wurtzite ZnO in which Li replaces 4.17% of the cations and 2.08% of the O sites are left vacant for charge compensation (stress-free, one quasi-random Zn46Li2O47 cell) was studied in DFT (r2SCAN) (remark: not checked against measurements), where its lattice constant a equals 3.241 Å and its lattice constant c equals 5.210 Å.

Within DFT (r2SCAN), rock salt AlN with C on 2.08% of the anion sites and O on 2.08% of the anion sites (stress-free, Al48CN46O cell) (remark: not checked against measurements) is found to have a lattice constant a of 4.044 Å.

Within DFT (r2SCAN), tetragonal Ta₄N₃ (I4/mmm) (vacancy-ordered rock-salt structure) is found to have a lattice constant a of 4.381 Å and a lattice constant c of 8.578 Å.

Within hybrid DFT (HSE06), polar o-Hf₀.₇₅Zr₀.₂₅O₂ with 12.5% of the cations replaced by Ga and 3.12% of the O sites left vacant as compensation (stress-free, one quasi-random Hf21Zr7Ga4O62 cell) (remark: not checked against measurements; the polar phase is strongly distorted) is found to have a lattice constant a of 5.261 Å, a lattice constant b of 5.018 Å and a lattice constant c of 5.065 Å.

rock salt-type GaN:Mg,Ge (16.7% Mg, 16.7% Ge, relative to all cations) (stress-free, one quasi-random Ga32Mg8Ge8N48 cell) was studied in DFT (r2SCAN) (remark: not checked against measurements), where its lattice constant a equals 4.227 Å.

Within DFT (r2SCAN), planar-constrained hexagonal h-GaN with 4.17% of the cations replaced by Mg and 4.17% by Sn (stress-free, one quasi-random Ga44Mg2Sn2N48 cell) (remark: not checked against measurements) is found to have a lattice constant a of 3.326 Å and a lattice constant c of 4.743 Å.